* tetragonal AgZr3 (I4/mmm): HISS DOS near EF (about ±0.2 eV) 0.985 states/eV per atom, average Fermi velocity 3.205 10⁵ m/s
* tetragonal K2Cs2SSe (P4mm): B1WC photon energy at which the absorption coefficient reaches 10 μm⁻¹ 3.646 eV, reflectance at 589 nm 11.68 %, index of refraction n for 589 nm light 2.038, optical constant k at λ = 589 nm 0.000, index of refraction n for 193 nm light 1.564, optical constant k at λ = 193 nm 1.187
* rhombohedral TaV2C2 (R-3m): DFT (r2SCAN) (remark: without LO-TO splitting) highest Γ-point phonon frequency 637 cm-1
* monoclinic In2TiCl6 (C2/m): r2SCAN+rVV10 (remark: without LO-TO splitting) highest Γ-point phonon frequency 338 cm-1